{"formula": "Ga2PN", "sg": "P4/mmm", "case": "-2.4% biaxial strain in the (001) plane", "xc": "r2SCAN", "lowest zone-centre optic mode frequency (negative when imaginary) [1/cm]": -264.6}
{"formula": "N2PTl", "sg": "Fd-3m, #227", "xc": "PET-MAD-S 1.6 (machine-learned potential)", "lowest zone-centre optic mode frequency (negative when imaginary) [1/cm]": -199.6}
{"formula": "CaPbSr2Te4", "sg": "P2/m, #10", "case": "+1.5% uniaxial strain along [001], other dimensions held", "xc": "r2SCAN", "lowest zone-centre optic mode frequency (negative when imaginary) [1/cm]": 40.98, "average ε∞": 6.972, "zero-frequency electronic refractive index (directional average)": 2.640}
{"formula": "Ba3CdN2O", "sg": "P4/mmm", "case": "on the lattice of Ba3CoN2O", "xc": "SevenNet-0 (machine-learned potential)", "lowest zone-centre optic mode frequency (negative when imaginary) [1/cm]": 52.84}
{"formula": "AcSBr", "sg": "P4/nmm", "xc": "HSE06", "lowest zone-centre optic mode frequency (negative when imaginary) [1/cm]": 60.00}
{"formula": "F6FeLi", "sg": "R-3, #148", "case": "+5.4% shear strain between [0001] and [11-20]", "xc": "PBEsol", "lowest zone-centre optic mode frequency (negative when imaginary) [1/cm]": 77.63}
{"formula": "CoNi2Al", "sg": "R-3m", "case": "on the lattice of CoNi2Cu", "xc": "PET-OMat-S (machine-learned potential)", "lowest zone-centre optic mode frequency (negative when imaginary) [1/cm]": 100.4}
{"formula": "hcp Ag", "sg": "P63/mmc", "case": "+2.25% shear strain between [0001] and [11-20]", "xc": "EAM (force field)", "lowest zone-centre optic mode frequency (negative when imaginary) [1/cm]": 77.42}
{"formula": "NiTi martensite", "case": "+2.4% shear strain between [100] and [010]", "xc": "r2SCAN", "lowest zone-centre optic mode frequency (negative when imaginary) [1/cm]": 154.9}
{"formula": "CuCN (copper(I) cyanide)", "sg": "R3m, #160", "xc": "LDA", "remark": "doubtful: it relaxed to a cell whose proportions differ from the given one's by over 8%", "lowest zone-centre optic mode frequency (negative when imaginary) [1/cm]": 115.3}
{"formula": "Ag3Y2Zr", "sg": "P-3m1, #164", "xc": "PBEsol", "lowest zone-centre optic mode frequency (negative when imaginary) [1/cm]": 48.70}
{"formula": "Ba2BiNSr", "sg": "P4/mmm, #123", "xc": "PET-MAD-S 1.6+D3(BJ) (machine-learned potential)", "lowest zone-centre optic mode frequency (negative when imaginary) [1/cm]": 37.80}
{"formula": "BrNaO6Ra2", "sg": "Fm-3m, #225", "case": "-1.5% biaxial strain in the (001) plane, other dimensions held", "xc": "PET-MAD-S 1.6+D3(BJ) (machine-learned potential)", "lowest zone-centre optic mode frequency (negative when imaginary) [1/cm]": 87.64}
{"formula": "GaInTi4", "sg": "C2/m, #12", "xc": "r2SCAN", "remark": "doubtful: it relaxed to a cell whose proportions differ from the given one's by over 8%", "lowest zone-centre optic mode frequency (negative when imaginary) [1/cm]": 67.33}
{"formula": "Cl2K", "sg": "I4/mmm, #139", "xc": "PBEsol+D3(BJ)", "lowest zone-centre optic mode frequency (negative when imaginary) [1/cm]": 33.12}
{"formula": "AsBiGaIn", "sg": "P-4m2, #115", "xc": "HSE06", "lowest zone-centre optic mode frequency (negative when imaginary) [1/cm]": 31.64}
{"formula": "Cl6LaRb3", "sg": "R-3, #148", "xc": "PBEsol", "lowest zone-centre optic mode frequency (negative when imaginary) [1/cm]": 50.15, "average ε∞": 2.456, "zero-frequency electronic refractive index (directional average)": 1.567, "optical birefringence (extraordinary minus ordinary)": 0.021}
{"formula": "AuClCs3I2K", "sg": "Pm, #6", "xc": "SevenNet-l3i5 (machine-learned potential)", "lowest zone-centre optic mode frequency (negative when imaginary) [1/cm]": 16.36}
{"formula": "O (oxygen)", "sg": "P3221, #154", "xc": "rVV10", "remark": "doubtful: it relaxed to a cell whose proportions differ from the given one's by over 8%", "lowest zone-centre optic mode frequency (negative when imaginary) [1/cm]": 31.66}
{"formula": "Ni5Ta", "sg": "P-62m, #189", "xc": "r2SCAN", "lowest zone-centre optic mode frequency (negative when imaginary) [1/cm]": 139.7}
{"formula": "AlBrS", "sg": "P3m1, #156", "xc": "rev-vdW-DF2", "lowest zone-centre optic mode frequency (negative when imaginary) [1/cm]": 83.42, "κl,avg (300 K) [W m⁻¹ K⁻¹]": 3.299, "κL (⊥ c, 300 K) [W m⁻¹ K⁻¹]": 4.387, "lattice thermal conductivity parallel to c (300 K) [W m⁻¹ K⁻¹]": 1.124, "average κL at room temperature (isotopically pure) [W m⁻¹ K⁻¹]": 3.311}
{"formula": "Cu3Pd2", "sg": "C2/m, #12", "xc": "HSE06", "lowest zone-centre optic mode frequency (negative when imaginary) [1/cm]": 129.0}
{"formula": "AlGa2Hf", "sg": "I4/mmm, #139", "xc": "PBEsol", "lowest zone-centre optic mode frequency (negative when imaginary) [1/cm]": 93.89, "ρph(300 K) in the ab plane [μΩ·cm]": 12.10, "phonon resistivity ρph parallel to c at room temperature [μΩ·cm]": 12.38, "electron-phonon coupling constant λ": 0.267, "electronic mean free path at room temperature [nm]": 12.96}
{"formula": "PbSSeSn", "sg": "R3m, #160", "case": "+2.4% biaxial strain in the (0001) plane", "xc": "r2SCAN", "lowest zone-centre optic mode frequency (negative when imaginary) [1/cm]": -70.09}
{"formula": "Hf5Hg", "sg": "P4/mmm", "xc": "HSE06", "lowest zone-centre optic mode frequency (negative when imaginary) [1/cm]": 62.11}
{"formula": "KRbLaYTe4", "sg": "P2/m", "xc": "r2SCAN", "lowest zone-centre optic mode frequency (negative when imaginary) [1/cm]": 48.07}
{"formula": "CuNi2Ta4", "sg": "Cmmm, #65", "xc": "PBEsol", "lowest zone-centre optic mode frequency (negative when imaginary) [1/cm]": 89.60}
{"formula": "LaRuC2", "sg": "Cmcm", "xc": "PET-OMat-S (machine-learned potential)", "lowest zone-centre optic mode frequency (negative when imaginary) [1/cm]": 110.2}
{"formula": "RuPt4", "sg": "R-3m", "xc": "MACE-MPA-0 (machine-learned potential)", "lowest zone-centre optic mode frequency (negative when imaginary) [1/cm]": 45.81}
{"formula": "Cs2GeP2", "sg": "Ibam, #72", "case": "-3.6% biaxial strain in the (100) plane, other dimensions held", "xc": "HSEsol+SOC", "lowest zone-centre optic mode frequency (negative when imaginary) [1/cm]": 48.39}
{"formula": "chalcopyrite CuInSe2", "sg": "I-42d", "case": "+2.4% biaxial strain in the (110) plane, other dimensions held", "xc": "r2SCAN", "lowest zone-centre optic mode frequency (negative when imaginary) [1/cm]": 60.37}
{"formula": "CuTa3Zn2", "sg": "P4/mmm, #123", "xc": "MACE-MPA-0 (machine-learned potential)", "lowest zone-centre optic mode frequency (negative when imaginary) [1/cm]": 66.80}